Computed values

Formula	Case	Method	Ti–Cl distance (center to ligand) [Å]	Distance between the titanium and nitrogen atoms [Å]	Cl-Ti-Cl bond angle (min.) [deg]	Largest ∠Cl–Ti–Cl [deg]	Narrowest Cl–Ti–N angle [deg]	Maximum bond angle θ(Cl-Ti-N) [deg]
gaseous TiCl4(py)	name: tetrachloro(pyridine)titanium	ωB97X-D3(BJ)	2.193	2.332	96	120	83	178